First-principles data

HgAsP (Cm) was studied in r2SCAN+rVV10, where its density of states at the Fermi level with spin-orbit coupling equals 0.16 per eV per atom. Within r2SCAN+rVV10, NaLiPuBr6 (P-31c, #163) is found to have a me* (DOS) of 6.4 m₀, a conduction-band effective DOS at 300 K of 4.1e+20 cm⁻³, a separation between the lowest conduction band and the next one of the same spin of 0.00 eV, a spin splitting between the conduction band edges of 1.21 eV, a hole mass of 3.3 m₀ and a hole density-of-states effective mass of 3.2 m₀.